Calculated properties

r2SCAN+rVV10 gives polar orthorhombic (Pca21) ZrO2 with Y on 6.25% of the cation sites, Ti on 3.12% of the cation sites and compensating vacancies on 1.56% of the O sites (stress-free, one quasi-random Zr29Y2TiO63 cell) a mean Z* of Y of 4.04 e, a mean Z* of Zr of 5.35 e, a mean Z* of Ti of 4.91 e and a mean Z* of O of -2.67 e.
scalar-relativistic LDA gives the Mg + Ru system (two neutral atoms in free space) (lowest state identified, spin-unrestricted SCF) (remark: unlike r2SCAN's) a number of spin-up minus spin-down electrons with the atoms 0.2 Å apart of 0.00, a number of spin-up minus spin-down electrons with the atoms 0.25 Å apart of 0.00, a number of spin-up minus spin-down electrons with the atoms 0.3 Å apart of 0.00, a number of spin-up minus spin-down electrons with the atoms 0.7 Å apart of 4, a number of spin-up minus spin-down electrons with the atoms 0.8 Å apart of 0.00 and a number of spin-up minus spin-down electrons with the atoms 2.4 Å apart of 2.